- the reaction Zr(CH3CH(CH2)CH3)Br3* → ZrBr3* + CH3CH(CH2)CH3* on Al-terminated D023-ZrAl3(110): rev-vdW-DF2 Zr-C distance in the transition state (breaking bond) 4.06 Å, magnitude of the transition state's imaginary frequency (rigid slab) 32 cm-1, net Bader charge on the adsorbate in the transition state -1.40 e, zero-point correction to the forward barrier -0.04 eV